- orthorhombic Ba2VN3 (Cmce), germanium at the nitrogen position (site 2 of 3), on 1 of 12 sublattice sites: DFT (r2SCAN) net spin magnetisation per cell 1 Bohr magnetons, maximum site-projected spin moment 0.263 Bohr magnetons
- trigonal TlHgInCl6 (P312), neutral chlorine vacancy defect, 27-site supercell: DFT (PBEsol) net spin magnetisation per cell 0.999 Bohr magnetons, maximum site-projected spin moment 0.361 Bohr magnetons